According to r²SCAN, intermetallic Co₃Al₄ (I4/mmm) has a volume of 13 Å³ per atom.

According to GGA-PBEsol, intermetallic Mg₂Hf₂Mn (I4/mmm) has a theoretical band gap Eg of 0.0 eV.

According to MACE-MPA-0 (machine-learned potential), intermetallic Nb₈Rh (Fmmm) has a lowest optical phonon frequency at Γ (imaginary shown as negative) of 109.3 cm⁻¹.

At the SCAN level, Al₃GaN₂P₂ (P3m1) ((112̄0) biaxial strain, ε∥ = +1.5%, ε⊥ = 0) shows a theoretical band gap Eg of 0.0 eV.

According to AM05, the scandium cobalt aluminum germanide Sc₂CoAl₄Ge₂ (I4/mmm) has a DOS within ~0.2 eV of EF of 0.265 states/eV per atom.

According to GLLB-SC, the calcium tin telluride CaSn₂Te₃ (P3̄m1) ((0001) plane strained biaxially by +2%) has an average electron effective mass of 0.20 mₑ.

According to GGA-PBEsol, zinc tin nitride (R3m) has a lowest optical phonon frequency at Γ (imaginary shown as negative) of 91.32 cm⁻¹.

According to PET-OMat-S (machine-learned potential), the cerium ruthenium arsenide CeRu₂As₂ (I4/mmm) ((001) plane strained biaxially by +1%) has a strain energy of 2.357 meV/atom and a direction-averaged in-plane stress σip (positive for tension) of 2.074 GPa.